B2 CoFe (Pm-3m), ε = +1.6% along [001], all other strain components zero
functional: mTASK
magnetic moment: 2.47 μB per atom
lab value: unstrained CoFe (Pm-3m): saturation moment per atom = 2.5 μB (0 K)

Pt3Mn4 (R3)
functional: r2SCAN+rVV10
remark: not the ground state
magnetic moment: 2.38 μB per atom